DFT results

Q: What does LDA give for Zr4CuNi (I422)?
A: The volume per atom is 17.5 Å³/atom.

Q: What does DD-RSH-CAM give for InAl7PAs7 (#8)?
A: The calculated widest band gap in the vicinity of the Fermi level is 2.146 eV and the calculated energy separation between the highest filled and lowest empty states is 2.146 eV.

Q: What does rVV10 give for a freestanding sheet of MnAsS4 (#12) (1 ML)?
A: The E_vac − EF is 5.83 eV.

Task: estimate the HSE12s+SOC result for the (010) face of LaCoC (#14) (t_film = 6.2 Å).
Answer: calculated min. direct gap 0.425 eV

Q: What does HSE06 give for the O_N defect (site 3 of 4) in HfTi5N6 (#123) (1 out of 24)?
A: The near-Fermi-level density of states (DOS, window half-width ≈ 0.4 eV) is 0.320 states/eV per atom.

Task: estimate the LDA result for the N_C defect (next to 6 Ti) in Ti3TaC2As2 (#156) (1 out of 8).
Answer: near-Fermi-level density of states (DOS, window half-width ≈ 0.4 eV) 0.451 states/eV per atom

Q: What does r²SCAN give for the (100) surface of In3PAs2 (Imm2) (8.5 Å film)?
A: The ionisation energy is 5.25 eV.

Q: What does HSE06 give for NaZn2GaO4 (I-42m)?
A: The calculated band-gap energy is 3.32 eV.

Q: What does LDA give for the (10-10) face of BaPt3 (#166) (t_film = 6.6 Å)?
A: The E_vac − EF is 3.47 eV.

Q: What does HSE06 give for TlCdInBr6 (#149)?
A: The calculated band-gap energy is 3.46 eV.

Task: estimate the r2SCAN+D3(BJ)-ATM result for a neutral O vacancy (site 2 of 8) in Mg3In2SnO8 (Cm) (28-atom cell).
Answer: calculated widest band gap in the vicinity of the Fermi level 1.171 eV and calculated energy separation between the highest filled and lowest empty states 0.645 eV

Q: What does MS0 give for the (10-10) face of K2NaBi (#194) (t_film = 9.8 Å)?
A: The ionisation energy is 2.44 eV.

Q: What does PBEsol give for Zr5Ta3Co2Ni2 (#8)?
A: The volume per atom is 16.6 Å³/atom.

Task: estimate the HSE06 result for BaScCuSe3 (#11).
Answer: mean bond length at the Cu site for 6-fold coordination 2.574 Å

Task: estimate the AM05 result for Ti4Ag7Au (#107) (remark: doubtful: it includes the strain energy of another functional's geometry).
Answer: formation energy referenced to the P4/nmm phases of TiAg2 and TiAu2 18.49 meV atom⁻¹

Q: What does r2SCAN+SOC give for the Hf_Zr defect (14-fold site) in Zr5Ga4 (#193) (1 out of 20)?
A: The substitutional energy is 0.20 eV.

Q: What does r²SCAN give for the (010) surface of W3B (Cmcm) (9.2 Å film)?
A: The near-Fermi-level density of states (DOS, window half-width ≈ 0.2 eV) is 0.606 states/eV per atom.

Task: estimate the BEEF-vdW result for the v_Te[0] defect (site 2 of 6) in CdHgTe2 (#156) (36 atoms per supercell).
Answer: calculated energy separation between the highest filled and lowest empty states 0.157 eV

Q: What does optB88-vdW give for the v_Au[0] defect (site 2 of 2) in PdAu2In (#119) (relative to the pure elements, supercell of 32 atoms) (remark: doubtful: it includes the strain energy of another functional's geometry)?
A: The formation enthalpy is 0.11 eV.

Q: What does MACE-MPA-0 (machine-learned potential) give for the Br_Te defect in Hf3S3Se2Te (#156) (1 out of 4) (remark: doubtful: it includes the strain energy of another functional's geometry)?
A: The substitutional energy is -0.99 eV.

Task: estimate the PBEsol result for V4Pd4AgAu3 (#5) (remark: doubtful).
Answer: mean bond length at the Au site for 12-fold coordination 2.750 Å and mean bond length at the Ag site for 12-fold coordination 2.752 Å

Task: estimate the vdW-DF-C09 result for the Ni_Cr defect in Ca2CrTaO6 (#12) (1 out of 4) (remark: not the ground state; doubtful: it includes the strain energy of another functional's geometry).
Answer: substitutional energy 3.24 eV

Task: estimate the PET-OMat-S (machine-learned potential) result for Sc2Mn2CoAl (#12).
Answer: isotropic aggregate VS 3.298 km/s and Debye temperature from elastic wave velocities 444.3 K

Task: estimate the PBEsol result for the Nb_Ti defect in TiVFeCo (#216) (1 out of 8).
Answer: substitutional energy 0.90 eV

Q: What does HSE06+D3(BJ) give for P substituting for Te (site 4 of 4) in TiGeTe4 (Cmc21) (1 in 24)?
A: The calculated widest band gap in the vicinity of the Fermi level is 0.438 eV and the calculated energy separation between the highest filled and lowest empty states is 0.000 eV.

Task: estimate the PET-MAD-S 1.6+D3(BJ) (machine-learned potential) result for the Ge_i[0] defect in Ba2GeO2Te2 (#11) (relative to the pure elements, supercell of 28 atoms).
Answer: formation enthalpy 2.76 eV

Task: estimate the MACE-MPA-0 (machine-learned potential) result for YCo4Sn6 (#121).
Answer: volume per atom 19.0 Å³/atom

Task: estimate the optB88-vdW result for SrAg2GeS4 (#23).
Answer: electron effective mass m* 0.23 mₑ

Task: estimate the PBEsol result for zinc blende magnesium selenide.
Answer: lattice parameter a 5.937 Å

Task: estimate the HSE06 result for the (110) surface of Hf2FePtSb2 (I-42d) (10.9 Å film).
Answer: electron affinity 3.79 eV

Task: estimate the r²SCAN result for the v_Co[0] defect in MoCoGa (#107) (27 atoms per supercell) (remark: doubtful).
Answer: near-Fermi-level density of states (DOS, window half-width ≈ 0.4 eV) 0.514 states/eV per atom, degree of spin polarisation around EF 8.55 %, M_tot per cell 2.179 Bohr magnetons and largest single-site spin moment (m_max) 1.285 Bohr magnetons

Task: estimate the HISS result for the Ti_Pd[0] defect (12-fold site) in TiPd5Si (#123) (28 atoms per supercell).
Answer: near-Fermi-level density of states (DOS, window half-width ≈ 0.4 eV) 0.282 states/eV per atom